DFT-HSE06 run on monoclinic BaO4 (C2/c) finished: ΔEf = -0.84 eV atom⁻¹
DFT-r2SCAN run on Ir4Ga4AlB (C2/m) finished: ΔEf = -0.44 eV atom⁻¹
DFT-r2SCAN run on tetragonal HfZrSn (I4mm) finished: ΔEf = -0.40 eV atom⁻¹
DFT-PBEsol run on tetragonal Li2HgSiSe4 (I-42m) finished: ΔEf = -0.71 eV atom⁻¹
PET-MAD-S 1.6 (machine-learned potential) run on orthorhombic RhPt3 (Pmmm) finished: ΔEf = -0.04 eV atom⁻¹
SevenNet-0 (machine-learned potential) run on orthorhombic RhPt2Cu (Pmmm) finished: ΔEf = -0.07 eV atom⁻¹
DFT-PBEsol run on tetragonal SrZrAu2 (P4/mmm) finished: ΔEf = -0.56 eV atom⁻¹
DFT-HSE06 run on cubic InMgF3 (Pm-3m) finished: ΔEf = -2.82 eV atom⁻¹
DFT-HSE06 run on VHf2MoC4 (Pmmm) (remark: doubtful: it includes the strain energy of another functional's geometry) finished: ΔEf = -0.49 eV atom⁻¹
DFT-r2SCAN run on cubic LiScRhSb (F-43m) finished: ΔEf = -0.95 eV atom⁻¹
r²SCAN+D3(BJ) run on monoclinic Sc2Se3 (C2/m) finished: ΔEf = -1.94 eV atom⁻¹
optB88-vdW run on trigonal Fe2Al3 (P-3m1) (remark: not the ground state; doubtful: it includes the strain energy of another functional's geometry) finished: ΔEf = -0.28 eV atom⁻¹